First-principles data

1. AgInGe2As4 (space group I-4): r2SCAN average volume per atom 24.9 Å³ per atom
2. Ta<sub>6</sub>Ni<sub>7</sub>Sn<sub>7</sub> intermetallic (space group R3), (21-31) facet, spin-restricted: r2SCAN surface energy σ 1.89 J m⁻²
3. Sr<sub>2</sub>Mn<sub>2</sub>OSe<sub>2</sub>F<sub>2</sub> (space group I4/mmm): r²SCANh electronic band gap (r2SCANh hybrid meta-GGA) 2.48 eV, E<sub>g</sub>,dir − E<sub>g</sub> (r2SCANh) 0.58 eV
4. Mo<sub>2</sub>O<sub>5</sub> (molybdenum(V) oxide) (space group Pnna): r²SCAN+U energy by which the lowest altermagnetic ordering is favored over its best non-AM competitor -3.1 meV per magnetic atom
5. tantalum iron bismuth antimonide Ta<sub>3</sub>Fe<sub>3</sub>BiSb<sub>2</sub> (space group P3m1): PBEsol average volume per atom 17.3 Å³ per atom
6. GeRuO4 (space group P21/c): r²SCAN+U net magnetization 0.00 Bohr magnetons per atom
7. MgNiGe3As4 (space group P1), no spin: r²SCAN+rVV10 average volume per atom 21.2 Å³ per atom
8. molybdenum chromium carbide Mo<sub>3</sub>CrC<sub>3</sub> (space group Pmm2): r2SCAN average volume per atom 10.6 Å³ per atom
9. Bi2Ni2S5 (space group P42/m): r²SCAN+rVV10 formation energy from the elements -0.36 eV/atom
10. NiBe<sub>2</sub> intermetallic (space group Pnma): r2SCAN formation energy from the elements -0.35 eV/atom
11. spinel CoCr2O4 (space group Fd-3m): r2SCAN net magnetization 0.43 Bohr magnetons per atom [experimental value: saturation moment per atom 0.0257 μB (spinel, 0 K)]
12. Mn2Sc2Se5 (space group C2/c): r²SCAN+rVV10 mass density 5.00 g cm⁻³, formation energy with respect to competing phases 30 meV/atom, atomization energy per atom 4.69 eV/atom